Formula, Space group, Method, Result
HfRuBr6, P-31m, DFT-LDA, harmonic average of the effective mass of holes over crystal directions 5.339 m0; ω_max(Γ) of the simulation cell 264.1 cm^-1
Ba2Mg3CdSb4, C222, HSE06 hybrid DFT, harmonic average of the effective mass of holes over crystal directions 0.266 m0; polycrystalline shear modulus in the Voigt-Reuss-Hill approximation 16.22 GPa; polycrystalline Young's modulus (Hill) 42.38 GPa; ω_max(Γ) of the simulation cell 284.9 cm^-1; ΔE_mix vs. I4/mmm BaMg2Sb2 and I4/mmm BaCd2Sb2 -4.683 meV/atom; Poisson's ratio νH in the Hill approximation 0.306